{"formula": "Ni4Pt7", "sg": "P-1", "xc": "r2SCAN meta-GGA", "mass density [g cm⁻³]": 17.36, "E_compound − E_competing phases [meV atom⁻¹]": 41, "cohesion energy [eV/atom]": 5.39, "DOS(EF) [per eV per atom]": 0.83}
{"formula": "Ni2 Sc2 Zn1", "sg": "P4/m", "xc": "r2SCAN meta-GGA", "mass density [g cm⁻³]": 5.75, "E_compound − E_competing phases [meV atom⁻¹]": 62, "cohesion energy [eV/atom]": 4.20, "DOS(EF) [per eV per atom]": 0.65}
{"formula": "Ba4 Bi3 O12 Sr1", "sg": "Im-3m", "xc": "r2SCAN meta-GGA", "mass density [g cm⁻³]": 7.27, "E_compound − E_competing phases [meV atom⁻¹]": 35, "cohesion energy [eV/atom]": 4.66, "DOS(EF) [per eV per atom]": 0.14}
{"formula": "Bi1 Rb1 Te3 Zn1", "sg": "Cmcm", "xc": "r2SCAN+rVV10", "mass density [g cm⁻³]": 5.96, "E_compound − E_competing phases [meV atom⁻¹]": 6, "cohesion energy [eV/atom]": 2.75}
{"formula": "CaCu(SeO3)2", "sg": "C2/c", "xc": "r2SCAN+U", "mass density [g cm⁻³]": 4.19, "E_compound − E_competing phases [meV atom⁻¹]": 4}
{"formula": "Au3 Ge1 Na2", "sg": "R-3m", "xc": "r2SCAN meta-GGA", "mass density [g cm⁻³]": 10.01, "E_compound − E_competing phases [meV atom⁻¹]": 39, "cohesion energy [eV/atom]": 3.03, "DOS(EF) [per eV per atom]": 0.25}
{"formula": "Mn2B3", "sg": "Cmcm", "xc": "r2SCAN meta-GGA", "mass density [g cm⁻³]": 5.77, "E_compound − E_competing phases [meV atom⁻¹]": 34, "cohesion energy [eV/atom]": 5.34, "DOS(EF) [per eV per atom]": 0.43}
{"formula": "H3 O2", "sg": "C2/c", "xc": "r2SCAN+rVV10", "mass density [g cm⁻³]": 1.52, "E_compound − E_competing phases [meV atom⁻¹]": 102, "cohesion energy [eV/atom]": 3.39}
{"formula": "Ba3 Mo2 O9", "sg": "R-3c", "xc": "r2SCAN meta-GGA", "mass density [g cm⁻³]": 6.02, "E_compound − E_competing phases [meV atom⁻¹]": 8, "cohesion energy [eV/atom]": 5.86}
{"formula": "F2 K1 N1 O1", "sg": "Pnma", "xc": "r2SCAN+rVV10", "mass density [g cm⁻³]": 2.37, "E_compound − E_competing phases [meV atom⁻¹]": -16, "cohesion energy [eV/atom]": 3.56}
{"formula": "ordered Zr4.5Ti0.5In", "sg": "Pmmm", "xc": "DFT (PBEsol)", "mass density [g cm⁻³]": 7.09, "E_compound − E_competing phases [meV atom⁻¹]": 50, "DOS(EF) [per eV per atom]": 1.18}
{"formula": "O3 Sn1 Tl2", "sg": "Pnma", "xc": "r2SCAN meta-GGA", "mass density [g cm⁻³]": 9.10, "E_compound − E_competing phases [meV atom⁻¹]": -27, "cohesion energy [eV/atom]": 3.95}